At the LAK level, Li5In4 in P-3m1, trigonal (crystal structure from r2SCAN) shows a specific Sharvin conductance, (0001) plane of 0.317 ×10¹⁵ S/m², a specific Sharvin conductance, (10-10) plane of 0.303 ×10¹⁵ S/m², a specific Sharvin conductance, (11-20) plane of 0.305 ×10¹⁵ S/m² and a specific Sharvin conductance, (10-11) plane of 0.300 ×10¹⁵ S/m². According to HSE06, L10 TiGa in P4/mmm, tetragonal (crystal structure from r2SCAN) has a specific Sharvin conductance, (001) plane of 0.582 ×10¹⁵ S/m², a specific Sharvin conductance, (100) plane of 0.731 ×10¹⁵ S/m², a specific Sharvin conductance, (110) plane of 0.809 ×10¹⁵ S/m², a specific Sharvin conductance, (101) plane of 0.718 ×10¹⁵ S/m² and a specific Sharvin conductance, (111) plane of 0.797 ×10¹⁵ S/m². At the HSE06 level, ScCuSi in Pnma, orthorhombic (r2SCAN cell and atomic positions, with c > a > b) shows a specific Sharvin conductance, (001) plane of 0.183 ×10¹⁵ S/m², a specific Sharvin conductance, (100) plane of 0.119 ×10¹⁵ S/m², a specific Sharvin conductance, (010) plane of 0.184 ×10¹⁵ S/m², a specific Sharvin conductance, (110) plane of 0.172 ×10¹⁵ S/m², a specific Sharvin conductance, (101) plane of 0.158 ×10¹⁵ S/m² and a specific Sharvin conductance, (011) plane of 0.182 ×10¹⁵ S/m². According to LAK, Ni3Sn2 in Pnma (r2SCAN structure, axes b < a < c) has a specific Sharvin conductance, (001) plane of 0.413 ×10¹⁵ S/m², a specific Sharvin conductance, (100) plane of 0.644 ×10¹⁵ S/m², a specific Sharvin conductance, (010) plane of 0.482 ×10¹⁵ S/m², a specific Sharvin conductance, (110) plane of 0.523 ×10¹⁵ S/m², a specific Sharvin conductance, (101) plane of 0.560 ×10¹⁵ S/m² and a specific Sharvin conductance, (011) plane of 0.458 ×10¹⁵ S/m². According to r2SCAN, LaRhIn5 in P4/mmm, tetragonal (crystal structure from r2SCAN) has a specific Sharvin conductance, (001) plane of 0.342 ×10¹⁵ S/m², a specific Sharvin conductance, (100) plane of 0.421 ×10¹⁵ S/m², a specific Sharvin conductance, (110) plane of 0.454 ×10¹⁵ S/m², a specific Sharvin conductance, (101) plane of 0.411 ×10¹⁵ S/m² and a specific Sharvin conductance, (111) plane of 0.435 ×10¹⁵ S/m². At the r2SCAN+SOC level, Sc5Re2C7 in Cmmm, orthorhombic (r²SCAN geometry, c < a < b setting) shows a specific Sharvin conductance, (001) plane of 0.262 ×10¹⁵ S/m², a specific Sharvin conductance, (100) plane of 0.352 ×10¹⁵ S/m², a specific Sharvin conductance, (010) plane of 0.0831 ×10¹⁵ S/m², a specific Sharvin conductance, (110) plane of 0.310 ×10¹⁵ S/m², a specific Sharvin conductance, (101) plane of 0.290 ×10¹⁵ S/m² and a specific Sharvin conductance, (011) plane of 0.258 ×10¹⁵ S/m². At the LAK level, RbAu4In2 in I4/mcm, tetragonal (crystal structure from r2SCAN) shows a specific Sharvin conductance, (001) plane of 0.541 ×10¹⁵ S/m², a specific Sharvin conductance, (100) plane of 0.306 ×10¹⁵ S/m², a specific Sharvin conductance, (110) plane of 0.295 ×10¹⁵ S/m², a specific Sharvin conductance, (101) plane of 0.446 ×10¹⁵ S/m² and a specific Sharvin conductance, (111) plane of 0.410 ×10¹⁵ S/m². According to PBEsol, La5Ni6In11 in Cmmm, orthorhombic (r²SCAN geometry, c < a < b setting) has a specific Sharvin conductance, (111) plane of 0.262 ×10¹⁵ S/m².